Simulation summary

Crystal; Symmetry; Functional; Remark; Magnetic moment [μB per atom]
orthorhombic Nb2Be2Al; Fdd2, No. 43; r2SCAN; -; 0.00
SrZn3; P63/mmc; PBE; -; 0.00
tetragonal KNa2PO4; I-42m, No. 121; r2SCAN+rVV10; -; 0.00
trigonal Tb6MgO6Cl8; P-3m1, No. 164; r2SCAN; 4f moments left out; 0.00
Li2MgGeO4; P2/c; r2SCAN; -; 0.00
Li3Cu; P63/mmc; r2SCAN; -; 0.00
KNaH2; I41/amd; rev-vdW-DF2; -; 0.00
tetragonal Sc2O; I4_1/amd, No. 141; r2SCAN; -; 0.00